Calculated properties

- near-interface Ge dangling bond with three Ge back-bonds at HfO2/Ge(001), 0.6 Å into the Ge from interface 1, the upper (001) face of Ge against HfO2, total charge 0, reaction: Ge-H → H in one of that atom's back bonds: RPBE (remark: one path at one site in one model; the bonds that change differ from those named; the reactants have a lower arrangement; not checked against measurements) energy of the initial state relative to the neutral passivated site alone 0.02 eV